When an O atom (bonded to 2 In and 2 Ga; 3.80 Å from the defect) at interstitial H (charge +1; as a hydroxyl; nearest metals Ga at 2.5 Å, In at 2.7 Å, In at 2.7 Å, Ga at 2.8 Å and In at 3.1 Å) in amorphous In-Ga oxide (In:Ga = 1:1) is calculated with DFT-r2SCAN (remark: such values missed their lab check; a learned potential made the glass), the ¹⁷O NMR quadrupolar coupling parameter C_Q is -2.84 MHz and the asymmetry parameter η of the electric field gradient tensor is 0.49.

We ran r2SCAN+rVV10//rev-vdW-DF2 on the reaction Al(CH3CH(CH2)CH3)3* → Al(CH3CH(CH2)CH3)2* + CH3CH(CH2)CH3* on Al/Ni-terminated NiAl(110) precovered with 1.8 PF3 per nm² (1.64 nm² cell) (remark: the same calculation in rev-vdW-DF2 missed its lab check on clean surfaces' barriers; an adsorbed state may be short-lived; the saddle has no imaginary mode on a rigid slab) and found that its Ea from the adsorbed reactant is 0.14 eV.